H impurity at the Sigma 3 (111) symmetric tilt boundary about [1-10] in bcc Mo, one solute atom per 0.69 nm² / r2SCAN meta-GGA (remark: this method missed its lab check) / solute binding energy at the most stable site relative to an interstitial site in bulk Mo, negative if bound: -0.94 eV